First-principles data

Calculations on substitutional vanadium on the Mg site in MgAl2O4 spinel in Fd-3m with DFT-HSE06 yield a distance from the V atom to its nearest neighbour, O (charge 0) of 2.00 Å, a displacement of the V atom from the lattice site (charge 0) of 0.04 Å, a distance from the V atom to its nearest neighbour, O (charge -1) of 1.96 Å and a displacement of the V atom from the lattice site (charge -1) of 0.29 Å.